Calculated properties

Zn-Ta co-doped wurtzite GaN with 33.3% Zn and 16.7% Ta on the cation sites, stress-free, one quasi-random Ga24Zn16Ta8N48 cell, lowest unconstrained path found for polarization reversal in 48 formula units
functional: LDA
remark: not checked against measurements
polarization switching barrier: 58.6 meV per formula unit

w-GaN:Y with Y at 16.7% of cation sites, (0001) film at -3% biaxial strain, one quasi-random Ga40Y8N48 cell, uniform polarization reversal through the layered hexagonal structure
functional: PBEsol
remark: not checked against measurements
polarization switching barrier: 520.5 meV per formula unit
energy of the polarization-reversed state with respect to the starting state, for a fixed dopant arrangement: 3.9 meV per formula unit